First-principles data

Q: What does LDA give for FeCo2Ni2(11-20) [R3m] (7.4 Å film)?
A: The workfunction is 4.3 eV.

Task: estimate the HSE06 result for a (100) slab of PtB (platinum monoboride) (about 8 Å thick, with Co for the outermost Pt) (remark: doubtful).
Answer: workfunction 4.8 eV

Q: What does rMS-RPBEl give for TiAlN(100) [I-4m2] (4.2 Å film)?
A: The workfunction is 3.1 eV.

Q: What does optB86b-vdW give for Bi_Se (site 7 of 7) in a sheet of ordered SnS0.25Se1.75 (1 in 21) (remark: doubtful)?
A: The workfunction is 5.7 eV.

Q: What does r2SCAN+D3(BJ) give for a 2D sheet of Ta2NbMo2S10 [Cm] (2 layers)?
A: The workfunction is 6.1 eV.

Task: estimate the WC result for Hf3Zn2(110) [P4/mmm] (9.1 Å film).
Answer: workfunction 3.7 eV

Q: What does GAM give for TiTaAlN(11-20) [P-6m2] (7.5 Å film)?
A: The workfunction is 3.5 eV.

Task: estimate the PBEsol result for SrCuCrAs2(100) [I-4m2] (4.0 Å film).
Answer: workfunction 4.2 eV

Q: What does BLYP give for CoPTe(010) [P21/c] (11.5 Å film)?
A: The workfunction is 4.4 eV.

Task: estimate the PBEsol result for the (110) surface of Sc4AgZn5 [P4/mmm] (9.3 Å film).
Answer: workfunction 3.9 eV

Q: What does optPBE-vdW give for Ni8Al(001) [I4/mmm] (7.0 Å film)?
A: The workfunction is 5.0 eV.

Task: estimate the BEEF-vdW result for ordered AlAs0.5Sb0.5(010) [R-3m] (3.8 Å film).
Answer: workfunction 4.8 eV

Task: estimate the r²SCAN result for a (001) slab of Ti2MoGe2Si4 (about 13 Å thick (on the ordered crystal's own axes)).
Answer: workfunction 3.7 eV

Task: estimate the r²SCAN result for the (110) surface of Ru4Pt3 [I4/mmm] (3.8 Å film).
Answer: workfunction 5.4 eV

Task: estimate the HSE06 result for Zr6SiSb2(10-10) [P-62m] (13.0 Å film).
Answer: workfunction 3.8 eV

Q: What does vdW-DF2 give for Fe7Co2(0001) [P-3m1] (21.8 Å film)?
A: The workfunction is 3.6 eV.

Q: What does HSEsol give for a (100) film of Sc2Se (about 7 Å thick) (remark: doubtful: this k-mesh is coarse for a metal)?
A: The workfunction is 3.5 eV.

Task: estimate the r2SCAN+rVV10 result for Cl substituting for F (site 1 of 2) in a sheet of PdTaF6 (1 in 24).
Answer: workfunction 6.1 eV

Task: estimate the PBEsol result for VWMoRu(110) [F-43m] (8.7 Å film).
Answer: workfunction 4.9 eV

Task: estimate the vdW-DF-C09 result for Hf2Ni3Cu4(001) [C2/m] (6.0 Å film).
Answer: workfunction 4.8 eV

Task: estimate the MS-PBEl result for the (100) surface of IrPt3 [P4/nmm] (8.2 Å film).
Answer: workfunction 5.2 eV

Task: estimate the r2SCAN+SOC result for Nb_Zr (next to 6 S) in a sheet of Hf3Zr2S8Te2 (1 in 4).
Answer: workfunction 5.2 eV

Task: estimate the PBEsol result for CaTi2N3(010) [Immm] (8.3 Å film).
Answer: workfunction 3.0 eV

Q: What does LDA give for rutile molybdenum(IV) oxide(101) (7.8 Å film) (remark: doubtful)?
A: The workfunction is 4.4 eV.
Measurements on MoO2 (P21/c) find a work function of 5.9 eV (photoemission spectroscopy).